{"formula": "CuFeCl₅", "sg": "P1̄", "xc": "HSE", "theoretical E_g [eV]": 2.50}
{"formula": "Cu₃(PF₆)F₆", "sg": "Im3̄m", "xc": "r²SCAN", "DOS at the Fermi level [per eV per atom]": 0.52}
{"formula": "Y₃MnO₇", "sg": "C222₁", "xc": "HSE", "theoretical E_g [eV]": 1.62}
{"formula": "In₅Ga", "sg": "Cmmm", "xc": "r²SCAN", "orbital-resolved DOS at E_F for In 5s (eV⁻¹ per In atom)": 0.13, "orbital-resolved DOS at E_F for In 5p (eV⁻¹ per In atom)": 0.28, "orbital-resolved DOS at E_F for Ga 4s (eV⁻¹ per Ga atom)": 0.098, "orbital-resolved DOS at E_F for Ga 4p (eV⁻¹ per Ga atom)": 0.32}
{"formula": "C4H12N6O3", "sg": "P-1", "xc": "r2SCAN+SOC", "valence-band spin splitting Δ_v [meV]": 0.00, "k-linear spin-splitting coefficient of the valence band [eV Å]": 0.00, "spin splitting Δ_CB [meV]": 0.00, "spin-splitting coefficient α_CB [eV Å]": 0.00}
{"formula": "Sr₃Mg₂Al₉", "sg": "Immm", "xc": "r²SCAN", "G [GPa]": 35.1, "Young's modulus of elasticity [GPa]": 85.8, "transverse contraction ratio": 0.22, "calculated density [g/cc]": 2.88, "inverse volume compressibility [GPa]": 51.2, "universal elastic anisotropy index": 0.41}
{"formula": "Mg₂In₃Bi₂", "sg": "C2/m", "xc": "r2SCAN+rVV10", "optical dielectric constant (real part, 633 nm)": -12, "imaginary dielectric function ε_2(633 nm)": 36}
{"formula": "Ba₃AlSn₂O₉", "sg": "P3̄m1", "xc": "HSE", "theoretical band gap in one spin channel [eV]": 3.77}
{"formula": "PuMoB₄", "sg": "Pbam", "xc": "r²SCAN", "orbital-resolved DOS at E_F for Pu 6d (eV⁻¹ per Pu atom)": 0.11, "orbital-resolved DOS at E_F for Pu 5f (eV⁻¹ per Pu atom)": 1.93, "orbital-resolved DOS at E_F for Mo 4d (eV⁻¹ per Mo atom)": 0.29, "orbital-resolved DOS at E_F for B 2p (eV⁻¹ per B atom)": 0.049}
{"formula": "Li₂PbGeS₄", "sg": "I4̄2m", "xc": "r2SCAN+SOC", "valence-band spin splitting Δ_v [meV]": 0.00, "spin splitting Δ_CB [meV]": 1400}
{"formula": "Ag(HF2)2", "sg": "Fddd", "xc": "r2SCAN+rVV10", "m_e* (DOS) [m_0]": 15, "conduction-band effective DOS at 300 K [cm⁻³]": 1.5e+21, "energy distance to the next-lowest conduction band with the same spin orientation [eV]": 0.04, "effective hole mass [m_0]": 11, "DOS effective mass m*_DOS (holes) [m_0]": 12, "effective density of states at the valence band edge at 300 K [cm⁻³]": 1e+21}
{"formula": "Sr₃AuAl₃Si₂", "sg": "P6̄2m", "xc": "r²SCAN", "mean Bader basin volume V_Bader of Sr [Å3]": 18.3, "mean Bader basin volume V_Bader of Au [Å3]": 35.0, "mean Bader basin volume V_Bader of Al [Å3]": 16.7, "mean Bader basin volume V_Bader of Si [Å3]": 33.3}
{"formula": "C8H12CdN8O4", "sg": "P21/c", "xc": "r2SCAN+rVV10", "ΔE(VB1–VB2) [eV]": 0.00}
{"formula": "Ca₂InSbAs", "sg": "P2₁/m", "xc": "HSE", "theoretical E_g (with SOC) [eV]": 0.00}
{"formula": "Y₅Ag₄Ga", "sg": "P4/mmm", "xc": "r²SCAN", "unscreened Drude plasma frequency ħω_p [eV]": 3.85, "minimum unscreened plasma energy over polarizations [eV]": 3.03, "lowest plasmon energy ħω_pl [eV]": 11.54, "LSPR quality factor −ε′/ε″ (λ = 633 nm)": 0.30, "solar-weighted absorptance of an optically thick sample [%]": 42, "visible transmittance T_vis at a film thickness of 10 nm [%]": 40}
{"formula": "Pt₃Cd", "sg": "Cmmm", "xc": "r²SCAN", "intensity reflection coefficient at 450 nm [%]": 59, "intensity reflection coefficient at 550 nm [%]": 66, "intensity reflection coefficient at 633 nm [%]": 68, "intensity reflection coefficient at 650 nm [%]": 69}